SiC, Sn migration by the interstitial mechanism, 3C, charge +4 by CCSD(T) embedded in RPA+ (remark: this method missed its lab check) → migration energy for three-dimensional diffusion 4.94 eV
ZnSe, diffusion of the Sc_Zn-V_Zn complex, 1- charge state by r2SCAN meta-GGA → migration barrier in all three dimensions 1.35 eV, max. E_TS over solute jumps 0.49 eV
TiO2 (space group I41/amd), S migration by the vacancy mechanism, anatase, on O's site, paired with a vacancy of O, charge +2 by r2SCAN meta-GGA → migration barrier in all three dimensions 1.99 eV
Si, Agᵢ migration, 1+ charge state by r2SCAN meta-GGA → migration barrier in all three dimensions 0.36 eV
tetragonal SnO (space group P4/nmm), Geᵢ migration, neutral charge state by r2SCAN meta-GGA → ΔE_m for migration in the (0 0 1) plane 0.59 eV, upper limit on E_mig for 3D diffusion 1.57 eV
GaN, Zr migration by the interstitial mechanism, wurtzite, charge +2 by HSE06 hybrid DFT (remark: this method missed its lab check) → ΔE_m for migration in the (0 0 1) plane 1.72 eV
polar orthorhombic HfO₂ (space group Pca2₁), Cᵢ migration, 2- charge state by r2SCAN meta-GGA → ΔE_m ([0 0 1] direction) 1.14 eV, upper bound on the migration barrier in the (0 1 0) plane 1.43 eV, upper limit on E_mig for 3D diffusion 2.25 eV
ZrO2 (space group P21/c), Co migration by the interstitial mechanism, monoclinic, charge +3, unpaired electrons: 2 by r2SCAN meta-GGA (remark: If the spin changes on the way, to 4 unpaired electrons, the barrier in r2SCAN could be as low as 2.93 eV) → ΔE_m for migration in the (1 0 0) plane 3.10 eV, upper limit on E_mig for 3D diffusion 3.21 eV